DFT results

amorphous InGaZnO4 of low density (4.75 g/cm³), O atom (neighbours In at 2.06 Å (which has 4 O), In at 2.16 Å (5 O), Zn at 2.16 Å (4 O), In at 2.34 Å (6 O); 2.42 Å from the defect) at an O vacancy (charge +2; the missing O was bonded to 2 In and 2 Zn; nearest metals Zn at 1.9 Å, Zn at 2.3 Å, In at 2.3 Å, In at 3.0 Å and Zn at 3.3 Å)
functional: LAK with a full core hole on r2SCAN geometries
remark: such values missed their lab check; a learned potential made the glass; the structure isn't a minimum in HSE06; includes a lasting rearrangement of the glass
O K-edge absorption onset shift relative to the same atom without the defect: -0.40 eV
E_centroid(with defect) − E_centroid(without defect) for the same atom's O K-edge absorption: -0.39 eV

amorphous 3:2:1 indium-gallium-zinc oxide, O atom (of a hydroxyl; neighbours Ga at 1.97 Å (which has 5 O), In at 2.22 Å (6 O), In at 2.47 Å (6 O); H at 0.975 Å; 0.97 Å from the defect) at interstitial H (charge +1; as a hydroxyl; nearest metals Ga at 2.4 Å, In at 2.6 Å, Ga at 2.7 Å, Ga at 2.7 Å and In at 3.2 Å)
functional: LAK with a full core hole on r2SCAN geometries
remark: such values missed their lab check; a learned potential made the glass
O K-edge absorption onset shift relative to the same atom without the defect: 2.26 eV
E_centroid(with defect) − E_centroid(without defect) for the same atom's O K-edge absorption: 0.90 eV